MoW3Se8 (P-6m2, no. 187) by rVV10 (remark: without LO-TO splitting) => top optical phonon 330 cm⁻¹
In3GaAlAs5 (R3m), on the lattice of In3GaAlP5 by HSE => calculated band gap 1.04 eV
TaHf3As (Pm-3m, no. 221) by WC => density of states within about 0.2 eV of the Fermi level 0.723 states/eV per atom
PdSe2F (C2221, no. 20), +3% uniaxial strain along [100] by MACE-MPA-0 (machine-learned potential) => energy relative to the unstrained cell 1.255 meV/atom, uniaxial stress, positive in tension 0.642 GPa
MoW4Ta3 (Pmm2, no. 25) by PET-OMAD-S (machine-learned potential) => lowest optical phonon at the zone centre (negative if imaginary) 102.2 cm⁻¹
AgMgSc4 (P4/mmm, no. 123) by LDA (remark: doubtful: it relaxed to a cell whose proportions differ from the given one's by over 8%) => density of states within about 0.2 eV of the Fermi level 1.880 states/eV per atom
Ga3AlPAs3 (R3m), on the lattice of In3AlPAs3 by GGA-PBEsol => lowest optical phonon at the zone centre (negative if imaginary) 51.16 cm⁻¹
Rh2Fe2Ba2SbAs3 (C2, no. 5) by HSE => density of states within about 0.2 eV of the Fermi level 0.348 states/eV per atom
Ni5SiAs (P4/mmm), -0.5% uniaxial strain along [001] by GGA-PBEsol => volume 11.5 Å³ per atom
Zn2Pb3S4Te (R3m, no. 160) by GGA-PBEsol (remark: without LO-TO splitting) => top optical phonon 309 cm⁻¹
BaCaAg4S4 (C2/m) by GGA-PBEsol => longitudinal speed of sound in a polycrystal 4.146 km/s, transverse speed of sound in a polycrystal 2.078 km/s, elastic Debye temperature 249.8 K
ScRbTe2 (P63/mmc, no. 194), +1.6% biaxial strain in the (0001) plane, other dimensions held by GGA-PBEsol (remark: without LO-TO splitting) => top optical phonon 233 cm⁻¹
ZrMoZn4 (F-43m), -0.5% biaxial strain in the (111) plane by r²SCAN => lowest optical phonon at the zone centre (negative if imaginary) 104.4 cm⁻¹
MgB2GeO6 (R-3, no. 148) by LDA => lowest optical phonon at the zone centre (negative if imaginary) 266.6 cm⁻¹
zirconium difluoride (R3m, no. 160) by HSE06+D3 => volume 13.9 Å³ per atom
ZnRh2Ti (Fm-3m, no. 225) by revTPSS => energy of formation -0.79 eV per atom
Pt2CoMo (Cmcm, no. 63) by r2SCAN-L (remark: doubtful: it includes the strain energy of another functional's geometry) => energy of mixing from MoCo3 and MoPt3 in the P63/mmc structure -0.855 meV/atom
RhMoV6 (Cmmm, no. 65) by r²SCAN => calculated band gap 0.00 eV
InZr3 (Pmmm, no. 47) by GGA-PBEsol (remark: doubtful) => mean Fermi velocity 2.687 10⁵ m/s
Ta3ZrSi2 (Fmm2, no. 42) by r²SCAN => resistivity at 300 K 33.3 μΩ cm
CsCl-type MgAu, +2.25% biaxial strain in the (001) plane by SOGGA => lowest optical phonon at the zone centre (negative if imaginary) 204.7 cm⁻¹
Cu2SiS3 (Cmc21, no. 36), -1% biaxial strain in the (001) plane by r²SCAN => calculated band gap 1.48 eV [observed: unstrained Cu2SiS3 (phase not stated): band gap = 2.56 eV]
Zn2STe (R3m, no. 160) by MACE-MPA-0 (machine-learned potential) (remark: without LO-TO splitting) => top optical phonon 289 cm⁻¹
KTlTe2 (I4/mcm) by HISS => volume 35.5 Å³ per atom